Simulation summary

Task: estimate the HSE12 result for Zr$_{3}$N$_{2}$ (space group R-3c).
Answer: density of states N(E) averaged over approximately E$_{F}$ ± 0.2 eV 0.295 states/eV per atom

Q: What does PBEsol give for YbNi$_{4}$Cd (space group F-43m) ((111)-plane biaxial strain: -3%) (remark: doubtful: two programs disagree under PBEsol)?
A: The density of states N(E) averaged over approximately E$_{F}$ ± 0.2 eV is 2.655 states/eV per atom.

Q: What does TPSS give for Ir$_{2}$CuPtAl$_{4}$ (space group C222)?
A: The density of states N(E) averaged over approximately E$_{F}$ ± 0.2 eV is 0.307 states/eV per atom.

Q: What does WC give for CaYPtGa (space group Amm2)?
A: The density of states N(E) averaged over approximately E$_{F}$ ± 0.2 eV is 0.823 states/eV per atom and the average band velocity magnitude at E$_{F}$ is 3.146 10⁵ m/s.